Simulation summary

We ran HSE06 hybrid DFT on TlNa6Cl8 in Fm-3m and found that its sizes of the largest moments within atomic spheres (Tl) is 0.29 μB.
When VOF2 in Cc is calculated with r2SCAN+U, the effective density of valence states at 300 K is 8.2e+20 per cm³, the distance to the next valence band of its spin is 0.00 eV and the distance to the valence top of the other spin is 0.16 eV.
We ran r2SCAN meta-GGA on ZnCa4 in P-42_1c and found that its quadrupole coupling size (Zn) is 2.34 MHz and its highest NQR line (Zn) is 0.701 MHz.
When TiAgTlF6 in P3 is calculated with HSE06 hybrid DFT, the computed band gap is 4.76 eV.